First-principles data

brannerite-type ZnV2O6, -1.6% biaxial strain in the (001) plane; DFT (r2SCAN); longest distance from Zn to its first shell of neighbours 2.185 Å; strain normal to the (001) plane 2.858 %